With HSE06, we obtain for NbMo2RuN4 in P3m1, No. 156 (remark: doubtful: it includes the strain energy of another functional's geometry) an E_f of -0.4 eV/atom.
Calculations on TiW5 in P-3m1 with SevenNet-l3i5 (machine-learned potential) yield an E_f of -0.1 eV/atom.
Calculations on W4GaGe in P4/mmm with optB88-vdW (remark: doubtful: it includes the strain energy of another functional's geometry) yield an E_f of 0.3 eV/atom.
With PBEsol, we obtain for Cu2Ga2SO3 in Cm, No. 8 an E_f of -1.0 eV/atom.
Calculations on ZrTi2CdIn2 in I4/mmm, No. 139 with r2SCAN+SOC yield an E_f of -0.2 eV/atom.
Calculations on MnRuPtAl in F-43m, No. 216 with RPA@PBEsol (remark: doubtful: it includes the strain energy of another functional's geometry) yield an E_f of -0.6 eV/atom.
Calculations on Cd3Te2Se in Cm, No. 8 with LDA (remark: doubtful: it includes the strain energy of another functional's geometry) yield an E_f of -0.4 eV/atom.
With PBEsol+D3(BJ), we obtain for RbCdP in P-6m2, No. 187 an E_f of -0.3 eV/atom.
With r2SCAN, we obtain for LiYSe2 in P-3m1 an E_f of -1.9 eV/atom.
With HSE06, we obtain for Zr2CS MAX phase in P63/mmc (remark: doubtful: it includes the strain energy of another functional's geometry) an E_f of -1.6 eV/atom.
Calculations on scandium(III) phosphate in Cmmm, No. 65 with MACE-MPA-0 (machine-learned potential) yield an E_f of -2.6 eV/atom.
Calculations on CaMg7Se8 in F-43m, No. 216 with PBEsol+D3(BJ) yield an E_f of -1.3 eV/atom.
Calculations on CaAuZn2 in R3m, No. 160 with mBEEF yield an E_f of -0.5 eV/atom.
With PBEsol, we obtain for MgSc2HfN4 in P2/m, No. 10 an E_f of -1.8 eV/atom.
Calculations on BiSbSSe2 in Cm, No. 8 with GAM (remark: doubtful: it includes the strain energy of another functional's geometry) yield an E_f of -0.2 eV/atom.
With PBEsol, we obtain for Nb2WAu2 in I4/mmm an E_f of -0.1 eV/atom.